Computed values

* amorphous InGaZnO4 with 6.9 OH per nm², C atom (bonded to 3 H and C) of intact adsorbed EtSH, coverage 0.86 per nm²: r²SCAN on r²SCAN+rVV10 geometries (remark: one small patch, and a learned potential made the glass; the surface is metastable, as it has a lower form) Bader charge of C (ground state) 0.05 e, Bader charge of C (with the core hole, counting its charge) -1.09 e, adsorbate's gain of Bader electrons with the core hole (which overstates the charge transfer) 0.12
* scission of chemisorbed Co(CO) into adsorbed Co and adsorbed CO on Al/Co-terminated CoAl(110): r²SCAN+rVV10//rev-vdW-DF2 (remark: the same calculation in rev-vdW-DF2 missed its lab check; the energy of spin polarization is rev-vdW-DF2's; the program warned about an electronic state; the slab's lower magnetic state isn't used) activation barrier from the adsorbed reactant 0.07 eV
* F_O defect in a-Ga-Zn-O (Ga/Zn = 1/5), Fermi level at the conduction band edge, reference states ½F₂ and ½O₂, oxygen site with original nearest neighbors Ga (1.87 Å) and Zn (2.02, 2.03, 2.12 Å): HSE (remark: a learned potential made the glass; not checked against measurements; one site in one model) formation energy (charge +1) -0.40 eV
* pair of neutral V and Xe atoms in vacuum, spin-polarized (unrestricted), lowest state found: scalar-relativistic Hartree-Fock (remark: unlike r2SCAN's) net number of unpaired spins (0.35 Å apart) 3, net number of unpaired spins (0.8 Å apart) 3, net number of unpaired spins (0.9 Å apart) 3, net number of unpaired spins (3 Å apart) 3
* AlAs (aluminum arsenide) in #216, stretched along [111], otherwise unconstrained: r²SCAN transverse strain (perpendicular to the load and to [1-10], at 1% tensile strain) -0.2 %, transverse strain (perpendicular to the load and to [1-10], at 2.5% tensile strain) -0.5 %, transverse strain (perpendicular to the load and to [1-10], at 5% tensile strain) -0.9 %, transverse strain (perpendicular to the load and to [1-10], at 7.5% tensile strain) -1.2 %, transverse strain (perpendicular to the load and to [1-10], at 10% tensile strain) -1.4 %, transverse strain (perpendicular to the load and to [1-10], at 12.5% tensile strain) -1.6 %
* amorphous SiO2 with 4.1 OH per nm², reaction Ru(chd)(CO)3 → Ru(chd)(CO)2* + CO (Ru(chd)(CO)3 = tricarbonyl(1,3-cyclohexadiene)ruthenium) at a full inhibitor layer of butylphosphonic acid (bound by BuPO3H2 + OH* → PC4H10O3* + H2O; 3.4 per nm²), less one molecule per cell,, 1.45 nm² cell, gas at 10 Pa: transition-state theory on optB88-vdW//r²SCAN+rVV10 (remark: not checked against measurements; from a constrained structure, not a true saddle; one patch of a glass that a learned potential made; the slab has a lower form; with estimated vibrations) log10 of the rate constant of the reaction from the adsorbed state in s⁻¹ (250 °C) -5.3
* splitting of the Ge-Ge bond by NH₃ under aqueous conditions in the GeH₂(GeH₃)-GeH₃ cluster representing germanium, 3 additional explicit water molecules, 1 M etchant, direct pathway without adduct formation: LC-ωPBE-D3(BJ)/SMD//B3LYP-D4 (remark: this method missed its lab check; ωB97M-V's barriers for Ge and SiGe are far above those from measured etch rates) Gibbs energy barrier at 25 °C (largest rise from the reactants or any minimum reached first) 162.4 kJ/mol, log10 of the Eyring rate per bond in s⁻¹ (25 °C, 1 mol/L of etchant) -15.7
* Si(111) with top-site H termination (one H per top Si atom) and 7.8 F per nm² substituted for H, lateral cell area of 1.15 nm²: r²SCAN+rVV10 mean Bader charge (added F bonded to 1 Si) -0.86 e, mean F-Si bond length (added F bonded to 1 Si) 1.602 Å
* thermal ALD of Mo3Si on Si-terminated Mo3Si(110) from Mo(PF3)6, then SiHCl3, then H2, doses: 10 Pa for 2 s then 100 Pa for 10 s then 100 Pa for 10 s, with 5 s purges: a mean-field microkinetic model on RPBE//rev-vdW-DF2 (worse than guessing on published processes) (remark: this model missed its lab check; no growth of Mo3Si; that may be false, as this functional puts deposition too far uphill) net Mo growth per cycle (200 °C) 0.00 atoms/nm², net Si growth per cycle (200 °C) 0.00 atoms/nm², net Mo growth per cycle (300 °C) 0.00 atoms/nm², net Si growth per cycle (300 °C) 0.00 atoms/nm², net Mo growth per cycle (400 °C) -0.0075 atoms/nm², net Si growth per cycle (400 °C) 0.00 atoms/nm²
* wurtzite GaN with charge-compensating vacancies on 4.17% of cation sites and 4.17% of N sites, unstressed, Ga₄₆N₄₆ simulation cell, polarization switching of 48 f.u. along the lowest unconstrained path identified: r²SCAN (remark: not checked against measurements) switching barrier 83.2 meV per formula unit
* amorphous In-Ga-Zn oxide (In:Ga:Zn = 10:1:1), O atom (neighbours In at 2.08 Å (which has 4 O), Zn at 2.09 Å (5 O), In at 2.11 Å (5 O), In at 2.52 Å (6 O)), defect-free, quenched sample 3, 1 eV broadening, energy scale calibrated to ZnO's measured peak: LAK with a full core hole on r²SCAN geometries (remark: not checked against measurements; a learned potential made the glass) peak cross-section of the O K-edge absorption (1st of 4 peaks) 0.95 Mb, peak cross-section of the O K-edge absorption (2nd of 4 peaks) 0.87 Mb, peak cross-section of the O K-edge absorption (3rd of 4 peaks) 0.80 Mb, peak cross-section of the O K-edge absorption (4th of 4 peaks) 0.45 Mb
* layered hexagonal Al₀.₇₅Sc₀.₂₅N (layers constrained to be planar) doped with 12.5% Be on the cation sublattice and charge-compensated by 4.17% vacancies on the N sublattice, σ = 0, single SQS configuration, Al₃₀Sc₁₂Be₆N₄₆: LDA (remark: not checked against measurements) lattice constant a 3.350 Å, lattice constant c 4.168 Å